Computed values

Compound	Symmetry	System	Theory	Remark	Surface energy γ [J/m²]
ScInAl2N4(11-20) surface	P3m1	slab thickness = 8.3 Å	PET-MAD-S 1.6 (machine-learned potential)	-	1.6
GeSiO4(100) surface	Cmmm	slab thickness = 12.3 Å	PW91	doubtful: it includes the strain energy of another functional's geometry	1.0